Task: estimate the LDA result for a neutral interstitial He atom in trigonal VBr2 (space group P-3m1) (27 atoms per supercell) (remark: not the ground state).
Answer: net spin magnetic moment per cell 27 Bohr magnetons and maximum local spin moment 2.626 Bohr magnetons